Simulation summary

(100) MnRbSe2 surface (space group I-4m2), 5.9 Å film by DFT-PBEsol (remark: doubtful) -> density of states N(E) averaged over approximately E_F ± 0.2 eV 0.527 states/eV per atom
In5Cu10B5AsS19 (space group P1) by TPSSh -> calculated maximum bandgap in the neighbourhood of the Fermi energy 1.188 eV, calculated HOMO-LUMO gap 0.458 eV, maximum spin magnetic moment on a single atom 0.184 μ_B
SnZr2HfS8 (space group P3m1), Br_S (site 1 of 8), 1 in 24 by HSE06+D3(BJ) -> calculated HOMO-LUMO gap 0.000 eV
(10-10) C14 ReBe2 surface, 7.5 Å film by TASK -> density of states N(E) averaged over approximately E_F ± 0.2 eV 0.429 states/eV per atom
HfRu2Ge (space group Fm-3m), (110) surface, 8.8 Å film by DFT-HSE06 (remark: doubtful: it includes the strain energy of another functional's geometry) -> surface energy per unit area 2.43 J/m2
strontium peroxide (space group Pnma) by DD-RSH-CAM -> median optical excitation energy 14.37 eV
H-phase AlTi2N, F_N, 1 in 8 by SevenNet-l3i5 (machine-learned potential) -> substitution energy 0.70 eV
(100) Bi3La surface (space group I4/mmm), 7.1 Å film by SevenNet-l3i5 (machine-learned potential) -> surface energy per unit area 0.57 J/m2